B1 La3 Ni1 Se7 (P6_3) by DFT (r2SCAN) → shear modulus μ 28 GPa, elastic modulus (E) 72 GPa
Al1 Mg1 N1 O1 (P4/mmm) by DFT (r2SCAN) → shear modulus μ 181 GPa, elastic modulus (E) 424 GPa
Co3 H3 Mn4 O16 Si1 (P1) by r²SCAN+rVV10 → shear modulus μ 156 GPa, elastic modulus (E) 381 GPa
MnTiO2 (I41/amd) by r²SCAN+U → shear modulus μ 66 GPa, elastic modulus (E) 175 GPa
Co2 H6 Ti1 (Immm) by DFT (r2SCAN) → shear modulus μ 56 GPa, elastic modulus (E) 141 GPa
Ba4Ca3MgSi4 (Pm) by DFT (r2SCAN) → shear modulus μ 20 GPa, elastic modulus (E) 50 GPa
Mg2Sb2O7 (Fd-3m) by DFT (r2SCAN) → shear modulus μ 104 GPa, elastic modulus (E) 257 GPa
SrRu2O6 (P-31m) by DFT (r2SCAN) → shear modulus μ 43 GPa, elastic modulus (E) 113 GPa
rock-salt BaS (Fm-3m) by DFT (r2SCAN) → shear modulus μ 25.9 GPa, elastic modulus (E) 65.1 GPa
Fe4 Mg1 O5 (P-1) by r²SCAN+U → shear modulus μ 69 GPa, elastic modulus (E) 181 GPa
Au1 Ge1 Mn1 (Cmcm) by DFT (r2SCAN) → shear modulus μ 16 GPa, elastic modulus (E) 45 GPa
As6 Mn11 Pb2 (P-3m1) by DFT (r2SCAN) → shear modulus μ 26 GPa, elastic modulus (E) 68 GPa
Fe11 Mo3 Ti5 (P-6m2) by DFT (r2SCAN) → shear modulus μ 89 GPa, elastic modulus (E) 225 GPa
H4Si5C2O8 (I-4) by r²SCAN+rVV10 → shear modulus μ 18 GPa, elastic modulus (E) 34 GPa
Al3 Cu2 Ni8 Ta2 Zn5 (R3m) by DFT (r2SCAN) → shear modulus μ 47.6 GPa, elastic modulus (E) 131 GPa
Al6 Fe2 Li1 Pd3 (P4mm) by DFT (r2SCAN) → shear modulus μ 82 GPa, elastic modulus (E) 205 GPa
Fe1 Ir2 Mn3 (Amm2) by DFT (r2SCAN) → shear modulus μ 101 GPa, elastic modulus (E) 252 GPa
Be2 Cu3 O5 (P-4m2) by r²SCAN+U → shear modulus μ 43 GPa, elastic modulus (E) 121 GPa
Co1 H1 (Fm-3m) by DFT (r2SCAN) → shear modulus μ 89 GPa, elastic modulus (E) 226 GPa
Be7 C2 N2 (R3m) by DFT (r2SCAN) → shear modulus μ 133 GPa, elastic modulus (E) 328 GPa
B2 Co9 Ge4 (I-42m) by DFT (r2SCAN) → shear modulus μ 94 GPa, elastic modulus (E) 245 GPa
Fe2 Ga1 La5 (I4/mcm) by DFT (r2SCAN) → shear modulus μ 16 GPa, elastic modulus (E) 42 GPa
Mg4 O5 V1 (R-3m) by DFT (r2SCAN) → shear modulus μ 130 GPa, elastic modulus (E) 310 GPa
Ga1 Ge1 Mn4 (P-6m2) by DFT (r2SCAN) → shear modulus μ 50 GPa, elastic modulus (E) 126 GPa